Simulation summary

At the r2SCAN meta-GGA level, LiOs2Si2 (space group I4/mmm, No. 139) shows a net magnetization of 0.0 μ_B/atom.
According to r2SCAN meta-GGA, KMg2Cd2As3 (space group P-4m2, No. 115) has a net magnetization of 0.0 μ_B/atom.
According to r2SCAN meta-GGA, Ga5Al6 (space group I4/mmm, No. 139) has a net magnetization of 0.0 μ_B/atom.
At the r²SCAN+rVV10 level, CsRbCl2 (space group Fm-3m, No. 225) shows a net magnetization of 0.0 μ_B/atom.
At the r2SCAN meta-GGA level, Ti2NH (space group P3m1) shows a net magnetization of 0.0 μ_B/atom.
According to r2SCAN meta-GGA, La3YO4F4 (space group P-43m, No. 215) has a net magnetization of 0.0 μ_B/atom.
At the GGA-PBEsol level, Rh2BiAs (space group Pmn21, No. 31) shows a net magnetization of 0.0 μ_B/atom.
At the r2SCAN meta-GGA level, K2ZnO2 (space group Ibam, No. 72) shows a net magnetization of 0.0 μ_B/atom.
According to r2SCAN meta-GGA, ZrTcSb (space group Pnma, No. 62) has a net magnetization of 0.0 μ_B/atom.
According to r²SCAN+rVV10, ScPtGa (space group Pnma, No. 62) has a net magnetization of 0.0 μ_B/atom.
According to r2SCAN meta-GGA, Na2BeCl4 (space group Pc) has a net magnetization of 0.0 μ_B/atom.
According to GGA-PBEsol, Nb4N3 (space group P-3m1, No. 164) has a net magnetization of 0.0 μ_B/atom.
At the r2SCAN meta-GGA level, Rb2W4O13 (space group P6, No. 168) shows a net magnetization of 0.0 μ_B/atom.
At the r²SCAN+D4 level, BiO(IO3) (space group P21/c, No. 14) shows a net magnetization of 0.0 μ_B/atom.
At the r2SCAN meta-GGA level, Be4IBrF6 (space group Cm, No. 8) shows a net magnetization of 0.0 μ_B/atom.
At the r2SCAN meta-GGA level, Pt3Hg2Zn (space group P4/mmm, No. 123) shows a net magnetization of 0.0 μ_B/atom.
At the r2SCAN meta-GGA level, LiP5 (space group Cmc21, No. 36) shows a net magnetization of 0.0 μ_B/atom.
According to r²SCAN+D4, LiAlTe2 (space group Pmc21) has a net magnetization of 0.0 μ_B/atom.
According to BEEF-vdW, rhombohedral SrUO4 has a net magnetization of 0.0 μ_B/atom.
At the r²SCAN+rVV10 level, SrSnGeSe3S (space group Ama2, No. 40) shows a net magnetization of 0.0 μ_B/atom.
According to r2SCAN meta-GGA, Ac2Ge3O9 (space group I23, No. 197) has a net magnetization of 0.0 μ_B/atom.
According to r2SCAN meta-GGA, high-temperature clinoenstatite (MgSiO3) (space group C2/c) has a net magnetization of 0.0 μ_B/atom.
At the GGA-PBEsol level, La5Mg (space group Cmmm) shows a net magnetization of 0.0 μ_B/atom.
At the r2SCAN meta-GGA level, Li2Mg2HgCd5 (space group P21/m, No. 11) shows a net magnetization of 0.0 μ_B/atom.
At the r²SCAN+D4 level, NbIO2F4 (space group C2, No. 5) shows a net magnetization of 0.0 μ_B/atom.
At the r²SCAN+rVV10 level, Pb3V2O8 (space group C2/c, No. 15) shows a net magnetization of 0.0 μ_B/atom.
At the r²SCAN+rVV10 level, SiH2I2 (space group Fmm2) shows a net magnetization of 0.0 μ_B/atom.
At the GGA-PBEsol level, TiRh7 (space group Fm-3m) shows a net magnetization of 0.0 μ_B/atom.
At the r2SCAN meta-GGA level, K2Ca3Si3O10 (space group C2/c) shows a net magnetization of 0.0 μ_B/atom.
According to r²SCAN+rVV10, PdO2 (space group P63mc) has a net magnetization of 0.0 μ_B/atom.
According to r2SCAN meta-GGA, Cd(SCN)2 (space group P21/c, No. 14) has a net magnetization of 0.0 μ_B/atom.
At the r²SCAN+rVV10 level, RbTl3(TeO3)2 (space group C2, No. 5) shows a net magnetization of 0.0 μ_B/atom.